Computed values

a free-standing (001) film of 6 cation layers cut from monoclinic (P21/c) Hf0.5Zr0.5O2, Hf and Zr in alternate planes, with 3 H2O taken up on each face per 27 Å² cell by r2SCAN+rVV10 (remark: not checked against measurements) → tensile (+) or compressive (−) surface stress along the cell's 5.11 Å axis -1.11 N/m, absolute off-diagonal component of the surface stress tensor, with one axis along the 5.11 Å cell edge 0.71 N/m